Simulation summary

## amorphous In-Ga mixed oxide with a molar In-to-Ga ratio of 1:5, O atom (bonded to 3 Ga; 2.91 Å from the defect) at an O vacancy (charge +2; the missing O was bonded to 1 In and 2 Ga; nearest metals Ga at 2.4 Å, Ga at 2.6 Å, In at 2.6 Å, In at 3.0 Å and Ga at 3.1 Å)
LAK on r2SCAN geometries results
remark: such values missed their lab check; a learned potential made the glass; includes a lasting rearrangement of the glass
quadrupole coupling C_Q of ¹⁷O: 5.77 MHz

## O-precovered Rh(211) (7.5 O per nm²) with adsorbed H<sub>2</sub>, 1.07 nm² cell
rev-vdW-DF2 results
remark: this method missed its lab check on clean surfaces
adsorption energy (negative if bound): -0.34 eV

## orthorhombic PbZrO<sub>3</sub>, lithium interstitial, with the pure elements as reservoirs
rev-vdW-DF2 with HSE06 band edges results
remark: a lower state may be missing; not checked against measurements
formation energy with Fermi level in mid gap: -1.26 eV
most stable charge with Fermi level in mid gap: 1 e

## α-AlF<sub>3</sub>(01-12) at its fivefold-coordinated site, ligand transfer F* + SiCl3(CH3) → Cl* + SiFCl2(CH3), which hands Cl to a top Al atom (originally bonded to 5 F), 1.92 nm² cell
RPBE//r2SCAN+rVV10 results
remark: r2SCAN+rVV10 missed its lab check on barriers
activation barrier (from the adsorbed state): 0.81 eV
transition-state energy (relative to the separated reactants): 1.05 eV
reverse barrier (from the adsorbed products): 0.25 eV

## Zr–O bond cleavage in Zr(OH)<sub>3</sub>-OZr(OH)<sub>3</sub> (ZrO<sub>2</sub> cluster model) by HO<sub>2</sub>⁻ in aqueous solution with the anion's O–O bond left intact, 3 further explicit waters, etchant at 1 mol/L, a path on which the metal first binds the new group
ωB97M-V/SMD//B3LYP-D4 results
remark: this method missed its lab check; includes the metal's uptake of water; the metal may hold too few waters; forms with a further bridge, which can be much lower, were left out
electronic energy of the fourth transition state relative to the separated reactants (Zr-O breaks): -172.9 kJ/mol
electronic energy of the product complex relative to the separated reactants: -184.4 kJ/mol

## 4H-SiC(0001) with a full H monolayer on the surface Si atoms, after 9.2 nm⁻² of the H have been replaced by Cl, removal of one surface atom as SiCl(g), 0.98 nm² cell
rev-vdW-DF2//r2SCAN+rVV10 results
remark: not checked against measurements; a rebuilt layer, which a real surface needn't reach; an upper bound; on the hexagonally stacked one of this polytype's two terraces
removal energy (at the easiest site found, with any ligands taken from the surface): 8.20 eV

## Ni(CH<sub>2</sub>CHCH<sub>2</sub>)<sub>2</sub> on Al/Ni-terminated NiAl(110) with 10.7 preadsorbed H atoms/nm², 0.94 nm² cell
rev-vdW-DF2 results
remark: the layer rearranges into a higher form than its reference, and a lower one may exist
shortest bond from adsorbate Ni to surface Al: 2.43 Å
shortest bond from adsorbate Ni to surface Ni: 2.57 Å
shortest bond from adsorbate C to surface Al: 2.07 Å
longest Ni-C bond length within the adsorbate: 2.22 Å
longest C-C bond length within the adsorbate: 1.47 Å

## a free-standing (110) film of 8 cation layers cut from polar orthorhombic (Pca21) HfO2, polar axis c, with 1 × (O added as a peroxide) on each face per 36 Å² cell
HSE06 on r2SCAN+rVV10 geometries results
remark: not checked against measurements; the k-mesh can miss a band edge
electron affinity (from the bulk band edge, mean of both faces): 2.00 eV

## the reaction HCOOH* + I* → HCOO* + HI* on Mo(110) precovered with 5.3 I per nm², 1.12 nm² cell
RPBE//rev-vdW-DF2 results
remark: not checked against measurements; the layer rearranges into a higher form than its reference, and a lower one may exist
reaction energy (each species adsorbed separately): 0.39 eV

## adsorbed atomic N on GaAs(110) with all top Ga sites OH-terminated and all top As sites H-terminated (one per site), coverage 0.74 per nm², reacted: NH (with H from the surface, on As and Ga)
r2SCAN+rVV10 results
remark: not checked against measurements; the surface is metastable, as it has a lower form; other products may be lower
reactive adsorption energy from the gas (negative if exothermic): -3.87 eV

## tantalum nitride Ta<sub>4</sub>N<sub>3</sub> in I4/mmm, molybdenum interstitial, vacancy-ordered rock-salt structure
PBEsol on r2SCAN geometries results
remark: not checked against measurements
solution energy (against bulk Mo): 8.15 eV

## transition state in the aqueous oxidation of the Ge-Si bond of GeH(SiH3)(OH)-SiH3 (a cluster model of SiGe) by H2SO5, 3 further explicit waters, etchant at 1 mol/L, its parts already together, one-step oxidation; at this point: Ge-O forms, Si-O forms, Ge-Si breaks, O-O breaks and 3 H transfers
ωB97M-V/SMD//B3LYP-D4 results
Ge-Si Wiberg bond order (bond to the leaving group): 0.74
intrinsic atomic orbital charge on the central Ge: 0.39 e
intrinsic atomic orbital charge on the leaving Si: 0.67 e
Ge-O Wiberg bond order (forming bond): 0.14

## reaction Zr(CH3O)* + H* → Zr* + CH3OH* on Al-terminated D023-ZrAl3(110)
harmonic transition-state theory on rev-vdW-DF2 results
remark: this method missed its lab check on barriers; the saddle is only one stage's, and another may be higher; DFT didn't follow the whole path
log10 of the forward rate constant in s⁻¹ (200 °C, per site at unit coverages): -12.3
log10 of the forward rate constant in s⁻¹ (300 °C, per site at unit coverages): -8.0
log10 of the forward rate constant in s⁻¹ (400 °C, per site at unit coverages): -5.0
log10 of the backward rate constant in s⁻¹ (300 °C, per site at unit coverages): 9.5

## LaCl<sub>3</sub>(10-10) slab, reaction LaBr2* + Cl* → La vacancy + LaClBr2(g) at a top La atom (originally bonded to 8 Cl), 1.96 nm² cell
r2SCAN+rVV10 results
remark: not checked against measurements
desorption energy of the etch product: 4.99 eV

## polar o-phase (Pca21) ZrO<sub>2</sub> (001) film with 6 layers of metal ions and vacuum on both sides, polar axis c, 1×2 cell, with 2 × (OH⁻ added on the positive face and H⁺ added on the negative face), doped with 1 Ba for Zr and 1 O vacancy per 53 Å² cell, dopants in the outermost cation layer at the polarization's positive face
one-shot HSE06 on r2SCAN+rVV10 orbitals and geometries results
remark: not checked against measurements; includes a lasting rearrangement of the host
solution energy (taking up rock-salt BaO and giving off monoclinic ZrO2): -1.832 eV per Ba

## SiO<sub>2</sub>(101) (α-cristobalite, 4.9 single silanols/nm²), reaction Ta-O-H* + ZnEt2 → Ta-O-ZnEt* + C2H6 (next cycle's ligand exchange; following O-H* + TaCl5 → O-TaCl4* + HCl and then O-TaCl4* + H2O → O-TaCl3(OH)* + HCl and then O-TaCl3(OH)* + H2O → O-TaCl2(OH)2* + HCl and then O-TaCl2(OH)2* + H2O → O-TaCl(OH)3* + HCl and then O-TaCl(OH)3* + H2O → O-Ta(OH)4* + HCl; the grafted Ta is bonded to one O and one OH of the surface), 1.63 nm² cell
transition-state theory on HSE06-D3(BJ)//r2SCAN+rVV10 with a ωB97M-V cluster correction results
remark: r2SCAN+rVV10 missed its lab check on barriers
log10 of the rate constant of crossing the barrier in s⁻¹ (from the adsorbed state, 400 °C): 10.0

## SiMe3Cl adsorbed on bare tetragonal SrTiO3(001), SrO-ended, coverage 0.83 per nm², intact
r2SCAN+rVV10 results
remark: the real surface's reconstruction is left out; at best metastable, as a reacted form is lower in r2SCAN+rVV10
shortest bond from adsorbate Cl to surface Sr: 3.27 Å
largest change in Si-Cl bond length on adsorption: 0.031 Å
largest change in C-H bond length on adsorption: 0.015 Å

## ordered Ga<sub>0.25</sub>Al<sub>0.75</sub>P in P-43m, gold interstitial, an ordered alloy
DD-RSH-CAM results
distance from the Au atom to its nearest neighbour, P (charge +1): 2.47 Å
distance from the Au atom to its nearest neighbour, P (charge -1): 2.31 Å

## cubic Y<sub>2</sub>O<sub>3</sub> in Ia-3, hydrogen interstitial, net spin 1 μB at charge 0 and 0 μB at charge -1, in a metastable form at charge 0
HSE results
remark: one charge is never the lowest (negative U); such values missed their lab check
relaxation energy (charge 0, from the geometry of charge -1): 1.25 eV
Huang Rhys factor (charge 0, from the geometry of charge -1): 35
effective phonon energy (charge 0, along the 0/-1 configuration coordinate): 31 meV
relaxation energy (charge -1, from the geometry of charge 0): 1.49 eV
Huang Rhys factor (charge -1, from the geometry of charge 0): 39
effective phonon energy (charge -1, along the 0/-1 configuration coordinate): 34 meV

## bare, unpassivated (0001) surface of the α polymorph of Al<sub>2</sub>O<sub>3</sub>, surface Al atom (bonded to 3 O, and to C of the adsorbate; 0.4 Å above the adsorbate-free surface's top heavy atom) beside intact adsorbed AlMeCl2, coverage 0.73 per nm²
HSE06 ΔSCF on r2SCAN+rVV10 geometries results
remark: its lab check passed, but had no case like this
core-level Al 2p3/2 binding-energy shift (relative to the substrate's own line): 0.42 eV

## single Zr adatom at a close-packed step on vicinal Cu(100)
transition-state theory on r2SCAN+rVV10 results
remark: this method missed its lab check on barriers; the adatom is metastable, as it's lower once it enters or rearranges the surface
rate per path of hopping on the terrace (25 °C): 27000 s⁻¹
rate per path of hopping on the terrace (100 °C): 1.1e+06 s⁻¹
rate per path of hopping on the terrace (250 °C): 7.5e+07 s⁻¹
rate per path of hopping on the terrace (400 °C): 7.8e+08 s⁻¹

## Sc-Al compound ScAl in Pm-3m
RPBE on rescaled r2SCAN geometries results
bulk density of states at the Fermi level: 0.407 states/(eV atom)

## a Si vacancy near the interface of HfO2/SiO2 on Si(110), 0.8 Å into the Si from interface 1, the upper (110) face of Si against SiO2, at a site bonded to 1 O + 3 Si
HSE results
remark: one site in one model; one charge is only metastable; includes a wider rearrangement of the stack; the carrier is trapped on other atoms nearby; this method missed its lab check
vertical level above valence band of Si (charge -1 to 0): 1.12 eV
relaxation energy after the vertical transition (charge -1 to 0): 0.20 eV
mass-weighted displacement ΔQ between the charge states (0/-1): 2.5 amu^½ Å

## aqueous cleavage of the Si-O bond of Si(OH)3-OPO(OH)2 (a cluster model of phosphosilicate glass) by HF with H3PO4, 3 further explicit waters, etchant at 1 mol/L, its parts already together, associative path
PBE0-D3(BJ)/SMD//B3LYP-D4 results
remark: this method missed its lab check; the change with temperature is unreliable
log10 of the Eyring rate per bond in s⁻¹ (80 °C, 1 mol/L of preassociated etchant): 6.4
log10 of the Eyring rate per bond in s⁻¹ (160 °C, 1 mol/L of preassociated etchant): 5.6